Computed values

We ran r2SCAN ΔSCF on r2SCAN+rVV10 geometries on a surface Hf atom (bonded to 5 O, and to O of the adsorbate; 1.1 Å below the adsorbate-free surface's top heavy atom; one of 2 alike) beside intact adsorbed RuO4 on clean m-HfO2(001) (coverage = 0.95/nm2) (remark: its lab check passed, but had no case like this; the surface is metastable, as it has a lower form; a bond of the surface opens; less sure for a transition metal in a compound) and found that its Hf 4f7/2 core-level shift with respect to the substrate line is -0.03 eV, its initial-state contribution to the Hf 4f7/2 core-level shift relative to the substrate peak is -0.17 eV and its ΔBE_final(Hf 4f7/2) vs. substrate peak is 0.14 eV.